Compound & Symmetry & Theory & Remark & Hole mass (harmonic mean over directions) [m_e] \\
\hline
Zn$_4$CdMg$_3$O$_8$ & Pm & GGA-PBEsol & doubtful: the differences between the cells may be largely numerical noise or rounding & 0.745 \\